When CaSrS2 (P63/mmc) is calculated with r2SCAN+rVV10, the effective mass of electrons in the (001) plane is 0.57 m₀ and the electron effective mass along the c axis is 0.45 m₀.

We ran r2SCAN on Au6Ag5Mg (Cmmm) and found that its V/N is 17 A^3/atom.